Computed values

According to rVV10, a 2D slab of InSnSe₃ (P-31m, no. 162) (1 layer thick) has an ionization potential of 5.87 eV.
According to PBEsol+D3(BJ), a 2D slab of AlPSiS (P3m1, no. 156) (3 ML) (remark: doubtful) has an ionization potential of 5.96 eV.
At the HISS level, a 2D slab of InSbSe (Pm, no. 6) (1 layer thick) (remark: doubtful) shows an ionization potential of 5.86 eV.
According to GGA-PBEsol, the (11-20) surface plane of KPtO₆I (P312, no. 149) (slab thickness = 5.2 Å) has an ionization potential of 5.93 eV.
At the r2SCAN+D3(BJ)+SOC level, a sheet of MgI2 (P3m1) (1 layer) shows an ionization potential of 6.38 eV.
At the rVV10 level, a 2D slab of PoHgSe₂ (C2/m, no. 12) (2 ML) shows an ionization potential of 4.93 eV.
According to r²SCAN, the (100) surface plane of Mg₄ZnSe₅ (I-4m2, no. 119) (slab thickness = 8.3 Å) has an ionization potential of 6.38 eV.
According to GGA-PBEsol, the (001) surface plane of LaSbO₄ (I4₁/a, no. 88) (slab thickness = 11.6 Å) has an ionization potential of 7.11 eV.
At the N12 level, the (110) surface plane of MgHgTe₂ (I-42d, no. 122) (slab thickness = 13.7 Å) shows an ionization potential of 5.08 eV.
According to GGA-PBEsol, the (010) surface plane of YO₂ (C2/m, no. 12) (slab thickness = 3.7 Å) has an ionization potential of 4.65 eV.
At the r²SCAN level, the (010) surface of TiVO4 (P21/m) (9.2 Å film) shows an ionization potential of 5.31 eV.
At the r²SCAN level, the (010) surface plane of IrIn₂BiO₈ (Cmmm, no. 65) (slab thickness = 3.5 Å) (remark: not the ground state) shows an ionization potential of 5.78 eV.
At the HSE level, the (010) surface plane of La₂NiTiO₆ (P2₁/c, no. 14) (slab thickness = 11.1 Å) shows an ionization potential of 6.41 eV.
According to HSE, the (010) surface plane of HgSnS (P2₁/m, no. 11) (slab thickness = 11.9 Å) has an ionization potential of 4.23 eV.
At the PBEsol+D3(BJ) level, the (11-20) surface plane of Bi₂Sb₂Te₃ (R-3m, no. 166) (slab thickness = 8.7 Å) shows an ionization potential of 4.46 eV.
At the HSE level, the (001) surface plane of CaSn₂Te₃ (Immm, no. 71) (slab thickness = 13.4 Å) shows an ionization potential of 4.94 eV.